At the HSE06 level, Zr substituting for La (site 1 of 2) in La3Ru in Pnma (8.33% Zr) shows an electronic DOS in a window of about ±0.4 eV centered on the Fermi energy of 0.923 states/eV per atom.
According to rVV10, a two-dimensional structure of monoclinic titanium tin selenide TiSnSe4 in #13 (number of layers: 2) has an energy of cleavage of 0.42 J/m^2.
At the r²SCAN level, the monoclinic HgBa2AsSb(010) surface in #11 (9.4 Å thick layer) shows a surface energy γ of 0.59 J/m^2.
According to vdW-DF-C09, the cubic magnesium ruthenium hydride Mg2RuH6(111) surface in #225 (7.6 Å thick layer) has a calculated energy gap of 3.09 eV.
According to r²SCAN, triclinic Al2In5NP6 in #1 has a calculated maximum bandgap in the neighbourhood of the Fermi energy of 0.656 eV and a calculated energy gap between occupied and unoccupied states of 0.656 eV.
According to HSE06, the (11-20) surface of Sc6TaO12 in R-3 (9.2 Å film) has a calculated minimum vertical band gap of 4.829 eV.
At the PBEsol level, ZnSnPSb in Cc shows an incompressibility of 58 GPa.
At the r²SCAN level, orthorhombic SnGe6SeS4Te2 in #44 (remark: doubtful: the cell and its end members may not have kept one structure) shows a mixing energy relative to SnGe6Se5Te2 and SnGe6S5Te2 in the Imm2 structure of 6.679 meV atom⁻¹.